{"formula": "cubic GeS", "sg": "Fm-3m", "case": "under 2 GPa pressure", "measured": "GeS (alpha-SnS type, Pnma) at ambient pressure: bulk modulus = 40.7 GPa", "xc": "r²SCAN+rVV10", "remark": "doubtful", "B0 [GPa]": 85}
{"formula": "Eu3Mg4Y", "sg": "P4/mmm", "xc": "HSE06", "B0 [GPa]": 24}
{"formula": "Lu4Co2Sn5", "sg": "C2/m", "xc": "MACE-MPA-0 (machine-learned potential)", "B0 [GPa]": 75}
{"formula": "Ba2AuN", "sg": "R3m", "xc": "r2SCAN", "B0 [GPa]": 40}